Calculated properties

Crystal & Theory & Remark & Result \\
\hline
the gas-phase protolysis Ni(CH2CHCH2)Cp + (CH3)2NNH2 → Ni(CH3N(CH3)NH)Cp + CH3CHCH2 & r2SCAN-D4//ωB97X-D3(BJ) & the same calculation in ωB97M-V missed its lab check on activation energies & enthalpy of the singlet transition state relative to the separated reactants at 298 K 52.1 kJ mol⁻¹ \\
protonolysis reaction PtCl2(CO)2(g) + HBr(g) → PtBrCl(CO)2(g) + HCl(g) & ωB97M-V//ωB97X-D3(BJ) & this method missed its lab check on activation energies & enthalpy of the singlet transition state relative to the separated reactants at 298 K 60.3 kJ mol⁻¹ \\
the gas-phase abstraction SiH(N(CH3)2)3 + H → SiH(N(CH2)(CH3))(N(CH3)2)2 + H2 & r2SCAN-D4//ωB97X-D3(BJ) & the same calculation in ωB97M-V missed its lab check on activation energies & activation enthalpy at 298 K relative to the separated reactants on the doublet surface -21.0 kJ mol⁻¹ \\
gas-phase reaction Ga(CH$_3$)(NH$_2$)$_2$ + NH$_3$ → Ga(NH$_2$)$_3$ + CH$_4$ & ωB97M-V//ωB97X-D3(BJ) & this method missed its lab check on activation energies & enthalpy of the singlet transition state relative to the separated reactants at 298 K 108.6 kJ mol⁻¹ \\
the gas-phase ligand exchange GeCl4 + SiF4 → GeCl3F + SiClF3 & r2SCAN-D4//ωB97X-D3(BJ) & not checked against measurements & enthalpy of the singlet transition state relative to the separated reactants at 298 K 158.0 kJ mol⁻¹ \\
TiF$_4$ + GeH$_3$ → TiF$_3$ + GeH$_3$F (abstraction, gas phase) & PBE0-D3(BJ)//ωB97X-D3(BJ) & the same calculation in ωB97M-V missed its lab check on activation energies & activation enthalpy at 298 K relative to the separated reactants on the doublet surface 34.2 kJ mol⁻¹ \\
gas-phase protolysis PtH(CH3)2Cp + H2 → PtH2(CH3)Cp + CH4 & CCSD(T)//ωB97X-D3(BJ) & the same calculation in ωB97M-V missed its lab check on activation energies; part of the path wasn't followed, so the barrier may be higher; its basis overbinds saddles with such heavy atoms, so the barrier is probably too low & enthalpy of the singlet transition state relative to the separated reactants at 298 K 190.2 kJ mol⁻¹ \\
gas-phase reaction Sn(NH$_2$)Cl$_3$ + NH$_3$ → Sn(NH$_2$)$_2$Cl$_2$ + HCl & CCSD(T)//ωB97X-D3(BJ) & the same calculation in ωB97M-V missed its lab check on activation energies; the saddle lies below the separated products; its basis overbinds saddles with such heavy atoms, so the barrier is probably too low & enthalpy of the singlet transition state relative to the separated reactants at 298 K 41.2 kJ mol⁻¹ \\